{"formula": "(100)-oriented tetragonal Ir2LaMg4 surface", "sg": "No. 136", "case": "12.6 Å thin film", "xc": "HSE06", "WF [eV]": 3.8}
{"formula": "(100)-oriented tetragonal Co2Si2Y surface", "sg": "No. 139", "case": "7.7 Å thin film", "xc": "HSE06", "WF [eV]": 4.2}
{"formula": "(110)-oriented tetragonal Al5AuRu4 surface", "sg": "No. 123", "case": "4.3 Å thin film", "xc": "LDA", "WF [eV]": 4.9}
{"formula": "RhRu5Ta6", "case": "(100) thin film, ~12 Å thick ({110} of the parent tetragonal lattice), outermost Ru replaced by Fe", "xc": "HSE06", "remark": "doubtful", "WF [eV]": 4.4}